Calculated properties

Compound & Space group & System & Functional & Remark & Result \\
\hline
LaBiFe2O6 & R3 & +1.6% biaxial strain in the (0001) plane, other dimensions held & PBEsol & doubtful & E(ε) − E(0) 7.157 meV atom⁻¹; direction-averaged in-plane stress σ$_{ip}$ (positive for tension) 5.995 GPa \\
In$_{2}$AsP & P3m1 & (0001) plane strained biaxially by +2% & PET-OMat-S (machine-learned potential) & - & E(ε) − E(0) 7.865 meV atom⁻¹; direction-averaged in-plane stress σ$_{ip}$ (positive for tension) 2.165 GPa \\
Mg2SSe & P-4m2 & +1.6% uniaxial strain along [001], other dimensions held & r2SCAN+D3(BJ) & - & E(ε) − E(0) 1.328 meV atom⁻¹; tension-positive uniaxial stress 1.101 GPa \\
LaOBiS$_{2}$ & - & two-dimensional (2D) nanosheet, +1.6% in-plane biaxial strain & PET-OMat-S (machine-learned potential) & - & E(ε) − E(0) 5.650 meV atom⁻¹; avg. in-plane σ$_{2D}$ (tension > 0) 3.310 N/m \\
α-GaN & - & +1% uniaxial deformation along [1$\bar{1}$00] & WC & - & E(ε) − E(0) 0.803 meV atom⁻¹ \\
spinel Si$_{3}$N$_{4}$ & - & (001) biaxial strain, ε$_{∥}$ = +1.6%, ε$_{⊥}$ = 0 & GFN1-xTB (tight binding) & - & E(ε) − E(0) 8.266 meV atom⁻¹; direction-averaged in-plane stress σ$_{ip}$ (positive for tension) 8.840 GPa \\
novgorodovaite (CaCH$_{2}$O$_{3}$Cl) & - & (001) plane strained biaxially by +1% & PET-MAD-S 1.6 (machine-learned potential) & - & E(ε) − E(0) 0.948 meV atom⁻¹; direction-averaged in-plane stress σ$_{ip}$ (positive for tension) 1.282 GPa \\
Sn7Si5 & P3m1 & -1.2% uniaxial strain along [11-20] & SevenNet-l3i5 (machine-learned potential) & - & E(ε) − E(0) 0.590 meV atom⁻¹; tension-positive uniaxial stress -0.539 GPa \\
YSc$_{2}$In$_{2}$N$_{5}$ & R3m & +1.5% uniaxial deformation along [11$\bar{2}$0] & PET-OMAD-S (machine-learned potential) & - & E(ε) − E(0) 2.354 meV atom⁻¹; tension-positive uniaxial stress 4.080 GPa \\
Si5C3Ge2 & Imm2 & +2% biaxial strain in the (001) plane & r2SCAN & doubtful & E(ε) − E(0) 7.262 meV atom⁻¹ \\
Ti$_{2}$Ni$_{2}$GeSi & P2$_{1}$/m & (010) biaxial strain, ε$_{∥}$ = +1%, ε$_{⊥}$ = 0 & PBEsol & - & E(ε) − E(0) 3.168 meV atom⁻¹; direction-averaged in-plane stress σ$_{ip}$ (positive for tension) 3.888 GPa \\
W2Mo2Se5Te3 & P3m1 & +3.6% shear strain between [11-20] and [1-100] & PET-OMat-S+D3(BJ) (machine-learned potential) & - & E(ε) − E(0) 4.985 meV atom⁻¹; σ$_{shear}$ 2.117 GPa \\
PbCdSeTe & R3m & +1.6% uniaxial deformation along [0001] & PET-OMat-S (machine-learned potential) & - & E(ε) − E(0) 0.832 meV atom⁻¹; tension-positive uniaxial stress 0.592 GPa \\
fluorite-type PtSn$_{2}$ & - & (001) plane strained biaxially by -1.6% & PET-OMat-S (machine-learned potential) & - & E(ε) − E(0) 3.065 meV atom⁻¹; direction-averaged in-plane stress σ$_{ip}$ (positive for tension) -1.436 GPa \\
MgHf2O5 & Cmcm & +0.75% uniaxial strain along [001] & PET-OMat-S (machine-learned potential) & - & E(ε) − E(0) 0.492 meV atom⁻¹; tension-positive uniaxial stress 1.548 GPa \\
Li$_{6}$ZnO$_{4}$ & P4$_{2}$/nmc & (001) plane strained biaxially by +1.5% & rigid-ion Morse (force field) & - & E(ε) − E(0) 1.693 meV atom⁻¹; direction-averaged in-plane stress σ$_{ip}$ (positive for tension) 2.043 GPa \\